First-principles data

Formula, Symmetry, System, Functional, Bulk modulus K [GPa]
intermetallic ZrFeCoGa, F-43m, -, optPBE-vdW, 170
intermetallic Ta2Mo5, I4/mmm, -, DFT (PBEsol), 261
TiSiO4, Cmmm, -, DFT (PBEsol), 256
zinc hafnium oxide (ZnHfO3), R-3, fixed ZnTiO3 cell, DFT (PBEsol), 279